Computed values

When Al3GaN6Sc2 [No. 8] (+1% [100] uniaxial strain) is calculated with PBEsol, the atomic volume is 9.6 A^3/atom.
When KO6ScSn2 [No. 123] (at p = 8 GPa) is calculated with PBEsol, the atomic volume is 12.1 A^3/atom.